Calculated properties

Task: estimate the r2SCAN-D4/SMD//B3LYP-D4 result for the aqueous cleavage of the Si-O bond of Si-OH at a corner of the cage Si4O6, whose other corners bear H (a cluster model of SiO2) by water (helped by H3PO4) (1 M etchant, 3 more waters treated explicitly, associative channel) (remark: this method missed its lab check; in ωB97M-V/SMD it lies below a neighboring minimum, so is no barrier from that side; a structure keeps a stray imaginary mode).
Answer: Gibbs energy of the second transition state relative to the separated reactants (2 H transfers, 25 °C) 43.3 kJ/mol

Task: estimate the ωB97M-V/C-PCM//B3LYP-D4 result for the reaction of the SiGe model cluster SiH(GeH3)(OH)-GeH3 with OH⁻ and N(CH3)4⁺ in water that breaks the Si–Ge bond (1 M pre-complexed etchant, +3 explicit H2O, associative route) (remark: this method missed its lab check; in ωB97M-V/SMD it lies below a neighboring minimum, so is no barrier from that side).
Answer: Gibbs energy of the second transition state relative to the separated reactants (Si-Ge breaks, 25 °C) -11.2 kJ/mol

Task: estimate the ωB97M-V/SMD//B3LYP-D4 result for the HF-mediated aqueous cleavage, with H3O⁺, of the Si-Si bond of SiF2-Si on a cage edge, in a ten-atom silicon cluster model capped with H mimicking a (100) face (1 M pre-complexed etchant, +3 explicit H2O, associative route) (remark: this method missed its lab check; no saddle was found, so a constrained structure stands in for it).
Answer: Gibbs energy of the second transition state relative to the separated reactants (Si-Si breaks, 25 °C) 91.4 kJ/mol

Task: estimate the ωB97M-V/C-PCM//B3LYP-D4 result for aqueous-phase Si–H scission by OH⁻ in the SiH(SiH3)2-H cluster model of Si (1 M etchant, 2 more waters treated explicitly, associative channel) (remark: this method missed its lab check; no saddle was found, so a constrained structure stands in for it).
Answer: Gibbs energy of the second transition state relative to the separated reactants (Si-H breaks, 25 °C) 44.5 kJ/mol

Task: estimate the ωB97M-V/SMD//B3LYP-D4 result for the Si-Si bond rupture of SiF-Si under attack by HF2⁻ (with NH4⁺) in aqueous solution, at a corner of a ten-atom cage of silicon with H caps, as on a (111) face (cluster model) (1 M pre-complexed etchant, +3 explicit H2O, associative route) (remark: this method missed its lab check; no saddle was found, so a constrained structure stands in for it).
Answer: Gibbs energy of the second transition state relative to the separated reactants (Si-Si breaks, 25 °C) 82.9 kJ/mol

Q: What does PBE0-D3(BJ)/SMD//B3LYP-D4 give for Ga–P bond cleavage in Ga(OH)2(H2O)-PH2 (a cluster model of GaP) by H3PO4 in aqueous solution (3 extra explicit H2O, [etchant] = 1 M, incoming ligand coordinates to the metal first) (remark: this method missed its lab check; includes the metal's uptake of water; the metal may hold too few waters)?
A: The Gibbs energy of the second transition state relative to the separated reactants (H transfer, 25 °C) is 13.9 kJ/mol.

Q: What does PBE0-D3(BJ)/SMD//B3LYP-D4 give for the cleavage of the Sc–N bond by aqueous HF2⁻ in the Sc(OH)2(H2O)-NHSc(OH)2(H2O) cluster model of ScN (3 extra explicit H2O, [etchant] = 1 M, incoming ligand coordinates to the metal first) (remark: this method missed its lab check; includes the metal's uptake of water; the metal may hold too few waters; forms with a further bridge, which can be much lower, were left out)?
A: The Gibbs energy of the second transition state relative to the separated reactants (Sc-F forms and Sc-O breaks, 25 °C) is -47.6 kJ/mol.

Q: What does ωB97M-V/C-PCM//B3LYP-D4 give for Al–N bond cleavage in AlF2(H2O)-NHAl(OH)2(H2O) (a cluster model of AlN) by H3PO4 in aqueous solution (3 extra explicit H2O, [etchant] = 1 M, incoming ligand coordinates to the metal first) (remark: this method missed its lab check; no saddle was found, so a constrained structure stands in for it; includes the metal's uptake of water; the metal may hold too few waters; forms with a further bridge, which can be much lower, were left out)?
A: The Gibbs energy of the second transition state relative to the separated reactants (Al-N breaks, 25 °C) is -10.3 kJ/mol.

Q: What does PBE0-D3(BJ)/SMD//B3LYP-D4 give for the aqueous oxidation of the Ga-P bond of Ga(OH)2(H2O)-PH2 (a cluster model of GaP) by Cl2 (3 further explicit waters, etchant at 1 mol/L, multistep oxidation) (remark: this method missed its lab check; in ωB97M-V/SMD it lies below a neighboring minimum, so is no barrier from that side; includes the metal's uptake of water; the metal may hold too few waters)?
A: The Gibbs energy of the second transition state relative to the separated reactants (Ga-P breaks, 25 °C) is -213.5 kJ/mol.

Q: What does LC-ωPBE-D3(BJ)/SMD//B3LYP-D4 give for the aqueous cleavage of the Si-N bond of SiF3-NHSiF3 (a cluster model of silicon nitride) by acid hydrolysis with H3O⁺ (3 further explicit waters, etchant at 1 mol/L, associative path) (remark: this method missed its lab check; in ωB97M-V/SMD it lies below a neighboring minimum, so is no barrier from that side; probably too high, as the hydronium must stay beside the bond)?
A: The Gibbs energy of the second transition state relative to the separated reactants (H transfer, 25 °C) is 33.8 kJ/mol.

Q: What does PBE0-D3(BJ)/SMD//B3LYP-D4 give for the aqueous cleavage of the Si-N bond of Si(OH)F2-NHSiH3 (a cluster model of silicon nitride) by HO2⁻ (keeping its O-O bond) (3 further explicit waters, etchant at 1 mol/L, associative path) (remark: this method missed its lab check; in ωB97M-V/SMD it lies below a neighboring minimum, so is no barrier from that side)?
A: The Gibbs energy of the second transition state relative to the separated reactants (H transfer, 25 °C) is -6.0 kJ/mol and the Gibbs energy of the fourth transition state relative to the separated reactants (Si-N breaks, 25 °C) is 6.7 kJ/mol.

Q: What does ωB97M-V/C-PCM//B3LYP-D4 give for the aqueous cleavage of the Si-C bond of Si(OH)-CH2 at a corner of the cage Si4(CH2)6, whose other corners bear H (a cluster model of SiC) by acid hydrolysis with H3O⁺ (3 further explicit waters, etchant at 1 mol/L, dissociative path) (remark: this method missed its lab check; no saddle was found, so a constrained structure stands in for it; probably too high, as the hydronium must stay beside the bond)?
A: The Gibbs energy of the second transition state relative to the separated reactants (Si-O forms, 25 °C) is 79.4 kJ/mol.